Compound  Symmetry  Method  Density of states N(E) averaged over approximately EF ± 0.4 eV [states/eV per atom]
Nb₂S₄Se₄SnTi  C2/m, #12  rMS-RPBEl  0.356